First-principles data

Ba₂LiAs₂ in No. 12
functional: r²SCAN+rVV10
electron mass (at 7° from [10−1]): 0.38 m_e
electron mass (along b): 0.58 m_e
electron mass (at 5° from [101]): 0.97 m_e

Ca4AsSe2Cl in I4/mmm
functional: r²SCAN+rVV10
electron mass (in the ab plane): 0.39 m_e
electron mass (along c): 0.46 m_e

TcPdBr₆ in No. 12
functional: r²SCAN+rVV10
electron mass (at 3° from the normal to the ab plane): 0.65 m_e
electron mass (along b): 1.3 m_e
electron mass (at 3° from a): 4.8 m_e

AlInMnS₄ in No. 82
functional: r²SCAN
electron mass (in the ab plane): 1.1 m_e
electron mass (along c): 0.96 m_e

KCu3F8 in C2/m
functional: r²SCAN
electron mass (at 21° from [101]): 0.80 m_e
electron mass (along b): 6.6 m_e

KCsH₄ in No. 1
functional: r²SCAN
electron mass (at 3° from b): 0.62 m_e
electron mass (at 8° from the normal to the bc plane): 0.87 m_e
electron mass (at 10° from the normal to the ab plane): 1.2 m_e

C₁₂H₁₀MnN₂O₆ in No. 15
functional: r²SCAN+rVV10
electron mass (along [101]): 23 m_e

FeMnCl₄ in No. 12
functional: r²SCAN+U+rVV10
electron mass (along b): 0.90 m_e
electron mass (along a): 7.4 m_e

Cs2KCo(CN)6 in P21/c
functional: r²SCAN
electron mass (at 6° from a): 37 m_e

hafnium pyroarsenate in No. 14
functional: r²SCAN
electron mass (along a): 0.57 m_e
electron mass (along b): 0.58 m_e
electron mass (normal to the ab plane): 0.63 m_e

C₄H₇N₅O₂ in No. 14
functional: r²SCAN+rVV10
electron mass (at 17° from [101]): 1.3 m_e
electron mass (along b): 13 m_e
electron mass (at 19° from [10−1]): 15 m_e

RbTl(SeO4)2 in R-3
functional: r²SCAN
electron mass (in the ab plane): 0.58 m_e
electron mass (along c): 1.1 m_e

yttrium disulfide in No. 12
functional: r²SCAN
electron mass (at 7° from [10−1]): 0.23 m_e
electron mass (along b): 0.84 m_e
electron mass (at 18° from [101]): 1.2 m_e

SrCaC₂O₆ in No. 26
functional: r²SCAN
electron mass (along c): 0.77 m_e
electron mass (along a): 0.83 m_e
electron mass (along b): 3.3 m_e

MgHfWO6 in P42nm
functional: r²SCAN
electron mass (in the ab plane): 3.8 m_e
electron mass (along c): 1.2 m_e

KZnCO₃F in No. 188
functional: r²SCAN
electron mass (in the ab plane): 0.58 m_e
electron mass (along c): 0.64 m_e

NbHgCsCl₆ in No. 149
functional: r²SCAN+rVV10
electron mass (in the ab plane): 15 m_e
electron mass (along c): 3.2 m_e

CrAl₃Mg₂S₈ in No. 166
functional: r²SCAN
electron mass (in the ab plane): 1.2 m_e
electron mass (along c): 1.7 m_e

MnNpTiO6 in P-31c
functional: r²SCAN+U
electron mass (in the ab plane): 4.5 m_e
electron mass (along c): 6.6 m_e

lanthanum fluorocarbonate in No. 189
functional: r²SCAN
electron mass (in the ab plane): 22 m_e
electron mass (along c): 32 m_e

AsPO5 in C2/c
functional: r²SCAN
electron mass (at 17° from c): 0.66 m_e
electron mass (along b): 0.89 m_e
electron mass (at 17° from the normal to the bc plane): 0.98 m_e

Pu₂LiKO₄ in No. 63
functional: r²SCAN
electron mass (along a): 0.99 m_e
electron mass (along b): 2.4 m_e
electron mass (along c): 17 m_e

AcKTe₂ in No. 194
functional: r²SCAN+rVV10
electron mass (in the ab plane): 0.50 m_e
electron mass (along c): 0.57 m_e

SmKTe₂ in No. 166
functional: r²SCAN+rVV10
electron mass (in the ab plane): 0.41 m_e
electron mass (along c): 0.71 m_e